DFT results

According to HSE06+SOC, holes in Sr2InSbO6 [P21/c] has a Seebeck coefficient α for a doping density of 1e+18/cm³ at 600 K of 772 uV/K, a Seebeck coefficient α for a doping density of 1e+19/cm³ at 600 K of 574 uV/K, a Seebeck coefficient α for a doping density of 1e+20/cm³ at 600 K of 377 uV/K and a Seebeck coefficient α for a doping density of 1e+21/cm³ at 600 K of 187 uV/K.
At the HSE06+SOC level, n-type carriers in Bi1 In1 S3 [P21/m, #11] shows a Seebeck coefficient α for a doping density of 1e+18/cm³ at 600 K of -500 uV/K, a Seebeck coefficient α for a doping density of 1e+19/cm³ at 600 K of -305 uV/K, a Seebeck coefficient α for a doping density of 1e+20/cm³ at 600 K of -140 uV/K and a Seebeck coefficient α for a doping density of 1e+21/cm³ at 600 K of -34 uV/K.
According to HSE06+SOC, n-type carriers in ordered MgSn0.5Si0.5As2 [I-4, #82] has a Seebeck coefficient α for a doping density of 1e+18/cm³ at 600 K of -479 uV/K, a Seebeck coefficient α for a doping density of 1e+19/cm³ at 600 K of -303 uV/K, a Seebeck coefficient α for a doping density of 1e+20/cm³ at 600 K of -186 uV/K and a Seebeck coefficient α for a doping density of 1e+21/cm³ at 600 K of -90 uV/K.
According to HSE06+SOC, valence-band holes in Al1 Se2 Tl1 [I4/mcm, #140] has a Seebeck coefficient α for a doping density of 1e+18/cm³ at 600 K of 579 uV/K, a Seebeck coefficient α for a doping density of 1e+19/cm³ at 600 K of 382 uV/K, a Seebeck coefficient α for a doping density of 1e+20/cm³ at 600 K of 190 uV/K and a Seebeck coefficient α for a doping density of 1e+21/cm³ at 600 K of 46 uV/K.
At the HSE06+SOC level, electrons in LaBi5O9 [Cm] shows a Seebeck coefficient α for a doping density of 1e+18/cm³ at 600 K of -633 uV/K, a Seebeck coefficient α for a doping density of 1e+19/cm³ at 600 K of -434 uV/K, a Seebeck coefficient α for a doping density of 1e+20/cm³ at 600 K of -237 uV/K and a Seebeck coefficient α for a doping density of 1e+21/cm³ at 600 K of -71 uV/K.
According to r2SCAN+SOC, valence-band holes in alpha-(UO2)2(C2O4)(OH)2·2H2O has a Seebeck coefficient α for a doping density of 1e+18/cm³ at 600 K of 749 uV/K, a Seebeck coefficient α for a doping density of 1e+19/cm³ at 600 K of 551 uV/K, a Seebeck coefficient α for a doping density of 1e+20/cm³ at 600 K of 352 uV/K and a Seebeck coefficient α for a doping density of 1e+21/cm³ at 600 K of 151 uV/K.
At the r2SCAN+SOC level, valence-band holes in Cs1 Lu1 S2 [R-3m, #166] shows a Seebeck coefficient α for a doping density of 1e+18/cm³ at 600 K of 652 uV/K, a Seebeck coefficient α for a doping density of 1e+19/cm³ at 600 K of 454 uV/K, a Seebeck coefficient α for a doping density of 1e+20/cm³ at 600 K of 266 uV/K and a Seebeck coefficient α for a doping density of 1e+21/cm³ at 600 K of 120 uV/K.
At the HSE06+SOC level, n-type carriers in Ba4 Bi2 O9 [P-1, #2] shows a Seebeck coefficient α for a doping density of 1e+18/cm³ at 600 K of -563 uV/K, a Seebeck coefficient α for a doping density of 1e+19/cm³ at 600 K of -367 uV/K, a Seebeck coefficient α for a doping density of 1e+20/cm³ at 600 K of -183 uV/K and a Seebeck coefficient α for a doping density of 1e+21/cm³ at 600 K of -47 uV/K.
At the r2SCAN+SOC level, valence-band holes in P2 S7 [P-1, #2] shows a Seebeck coefficient α for a doping density of 1e+18/cm³ at 600 K of 703 uV/K, a Seebeck coefficient α for a doping density of 1e+19/cm³ at 600 K of 505 uV/K, a Seebeck coefficient α for a doping density of 1e+20/cm³ at 600 K of 308 uV/K and a Seebeck coefficient α for a doping density of 1e+21/cm³ at 600 K of 122 uV/K.
At the r2SCAN+SOC level, valence-band holes in As1 Sb3 Te6 [P21/m, #11] (remark: The undoped crystal's own electrons and holes change the coefficient by 10 μV/K or more up to 10¹⁹ per cm³ at 300 K, up to 10²⁰ at 600 K and up to 10²⁰ at 900 K, and the second set's often at heavier doping and lower temperature too. Those values, of which some even have their sign reversed, hang on the gap, and on giving electrons and holes the same relaxation time. r2SCAN usually makes a gap too narrow. HSE06 gives these bands a gap of 0.28 eV) shows a Seebeck coefficient α for a doping density of 1e+18/cm³ at 600 K of -101 uV/K, a Seebeck coefficient α for a doping density of 1e+19/cm³ at 600 K of -63 uV/K, a Seebeck coefficient α for a doping density of 1e+20/cm³ at 600 K of 173 uV/K and a Seebeck coefficient α for a doping density of 1e+21/cm³ at 600 K of 71 uV/K.
According to r2SCAN+SOC, valence-band holes in H5 La2 [I41/amd, #141] (remark: The undoped crystal's own electrons and holes change the coefficient by 10 μV/K or more up to 10²¹ per cm³ at 300 K, up to 10²¹ at 600 K and up to 10²¹ at 900 K, and the second set's often at heavier doping and lower temperature too. Those values, of which some even have their sign reversed, hang on the overlap, and on giving electrons and holes the same relaxation time. r2SCAN can close a real gap. HSE06 gives these bands no gap) has a Seebeck coefficient α for a doping density of 1e+18/cm³ at 600 K of -12 uV/K, a Seebeck coefficient α for a doping density of 1e+19/cm³ at 600 K of -12 uV/K, a Seebeck coefficient α for a doping density of 1e+20/cm³ at 600 K of -11 uV/K and a Seebeck coefficient α for a doping density of 1e+21/cm³ at 600 K of -6 uV/K.
At the r2SCAN+SOC level, valence-band holes in ordered BeSe0.5S0.5 [P-4m2, #115] shows a Seebeck coefficient α for a doping density of 1e+18/cm³ at 600 K of 608 uV/K, a Seebeck coefficient α for a doping density of 1e+19/cm³ at 600 K of 412 uV/K, a Seebeck coefficient α for a doping density of 1e+20/cm³ at 600 K of 233 uV/K and a Seebeck coefficient α for a doping density of 1e+21/cm³ at 600 K of 99 uV/K.